Formula; Space group; System; Theory; Remark; Result
AuCu5; P-62m; -; EAM (force field); -; "Hill shear modulus 24.82 GPa; E_VRH 69.30 GPa; C11 139.3 GPa; C12 105.0 GPa; C13 72.59 GPa; C33 231.4 GPa"
TiNa2N2; No. 164; lattice parameters set to Cu2TiN2 values; PET-MAD-S 1.6 (machine-learned potential); doubtful: the result may have an error that comes from the set-up or the analysis; "Hill shear modulus 50.61 GPa; E_VRH 128.8 GPa; C11 382.4 GPa; C12 154.7 GPa; C13 94.90 GPa; C33 43.96 GPa"
MnBGe; P21/m; -; PET-OMat-S (machine-learned potential); -; "Hill shear modulus 101.3 GPa; E_VRH 251.7 GPa; VRH Poisson's ratio 0.242; polycrystalline longitudinal elastic wave velocity vl 6.526 km/s; polycrystalline shear wave velocity 3.808 km/s; Debye temperature from elastic constants 566.0 K"
SnZrTiSe6; No. 149; -; rev-vdW-DF2; -; "Hill shear modulus 17.20 GPa; E_VRH 44.04 GPa; C11 87.56 GPa; C12 33.77 GPa; C13 16.12 GPa; C33 34.12 GPa"
ScBaTe2F; No. 123; -; DFT (PBEsol); -; "Hill shear modulus 32.45 GPa; E_VRH 81.31 GPa; C11 110.0 GPa; C12 29.63 GPa; C13 20.66 GPa; C33 132.6 GPa"
RhRb3O4; No. 139; -; MACE-MPA-0 (machine-learned potential); -; "Hill shear modulus 16.05 GPa; E_VRH 41.27 GPa; C11 72.04 GPa; C12 35.83 GPa; C13 11.53 GPa; C33 44.31 GPa"
Mo5WTa2; No. 139; -; PET-MAD-S 1.6 (machine-learned potential); -; "Hill shear modulus 96.91 GPa; E_VRH 248.2 GPa; C11 315.2 GPa; C12 137.7 GPa; C13 115.6 GPa; C33 327.1 GPa"
HgZnCdMgS4; No. 25; lattice parameters set to MgCdZnHgSe4 values; DFT (PBEsol); -; "Hill shear modulus 21.23 GPa; E_VRH 52.17 GPa; VRH Poisson's ratio 0.229; polycrystalline longitudinal elastic wave velocity vl 3.795 km/s; polycrystalline shear wave velocity 2.251 km/s"
FeNaRb2Br6; No. 225; lattice parameters set to Cs2NaFeBr6 values; DFT (PBEsol); -; "Hill shear modulus 7.44 GPa; E_VRH 19.46 GPa; C11 31.90 GPa; C12 9.27 GPa; C44 5.59 GPa; maximum local spin moment 3.774 μ_B"
InBiF6; No. 143; -; SevenNet-l3i5 (machine-learned potential); doubtful: it relaxed to a cell whose proportions differ from the given one's by over 8%; "Hill shear modulus 14.85 GPa; E_VRH 31.74 GPa; largest normal-mode wavenumber at the simulation cell's Brillouin-zone center 543.8 cm^-1; energy difference ΔE with respect to the R-3 ordered configuration 2.153 meV per atom; VRH Poisson's ratio 0.068; polycrystalline longitudinal elastic wave velocity vl 2.584 km/s"
ZnHgCdTe3; No. 156; -; DFT (PBEsol); -; "Hill shear modulus 16.07 GPa; E_VRH 42.96 GPa; C11 67.49 GPa; C12 32.22 GPa; C13 29.28 GPa; C33 77.07 GPa"
SbGa3N4; No. 8; -; PET-OMat-S (machine-learned potential); -; "Hill shear modulus 36.11 GPa; E_VRH 92.17 GPa; VRH Poisson's ratio 0.276; polycrystalline longitudinal elastic wave velocity vl 4.831 km/s; polycrystalline shear wave velocity 2.686 km/s; Debye temperature from elastic constants 353.1 K"
half-Heusler SnPtTi; -; -; r2SCAN meta-GGA; -; "Hill shear modulus 63.06 GPa; E_VRH 166.1 GPa; C11 219.6 GPa; C12 116.9 GPa; C44 72.35 GPa"
Ag5Al3; P3m1; -; DFT (PBEsol); -; "Hill shear modulus 34.09 GPa; E_VRH 92.48 GPa; C11 148.5 GPa; C12 93.59 GPa; C13 73.77 GPa; C33 189.8 GPa"
Mo2RuSiN2; No. 99; -; PET-OMat-S (machine-learned potential); -; "Hill shear modulus 89.11 GPa; E_VRH 239.8 GPa; C11 512.0 GPa; C12 239.8 GPa; C13 134.0 GPa; C33 358.6 GPa"
CdMgO2; Cmc21; -; DFT (PBEsol); -; "Hill shear modulus 35.56 GPa; E_VRH 97.18 GPa; VRH Poisson's ratio 0.366; polycrystalline longitudinal elastic wave velocity vl 5.592 km/s; polycrystalline shear wave velocity 2.567 km/s"